Simulation summary

monoclinic HfO₂, N–Si defect pair (Nᵢ–Si(Hf)), charge +2, spin 1/2, about C1 symmetry, nucleus: O with 1 N at 1.32 Å and 3 Hf at 2.26 to 2.74 Å, 1.32 Å from the atom with the most spin
functional: r2SCAN on HSE06 geometries
remark: in a test radical the isotropic part was over 25% off the all-electron value
¹⁷O Fermi contact term: -22.9 MHz
electron–nuclear dipolar coupling constant T for ¹⁷O (A∥ = A_iso + 2T): -23.8 MHz

corundum (Al₂O₃), Zn–F defect pair (Zn(Al)–F(O)), charge -1, spin 1/2, about C1 symmetry, nucleus: O with 3 Al at 1.81 to 1.90 Å and 1 Zn at 1.93 Å, 1.93 Å from the atom with the most spin
functional: r2SCAN on HSE06 geometries
remark: this charge is never the stable one; in a test radical the isotropic part was over 25% off the all-electron value
¹⁷O Fermi contact term: -71.6 MHz
electron–nuclear dipolar coupling constant T for ¹⁷O (A∥ = A_iso + 2T): -6.81 MHz